| formula | space group | case | functional | remark | isotropic hyperfine parameter A_iso of ¹⁴N [MHz] | nitrogen-14 anisotropic hyperfine parameter (A∥ − a)/2 [MHz] | e²Qq/h (¹⁴N) [MHz] | Voronoi atomic spin population ρ [electrons] |
|---|---|---|---|---|---|---|---|---|
| β-Si3N4 | P63/m | Fe_Si center, charge +1, spin 5/2, about Cs symmetry, nucleus: N with 2 Si at 1.76 Å and 1 Fe at 2.00 Å, 2.0 Å from the atom with the most spin | DD-PBE0 on HSE06 geometries | a state with opposed spins is lower; not HSE06's ground state | 11.5 | 6.27 | 3.72 | 0.827 |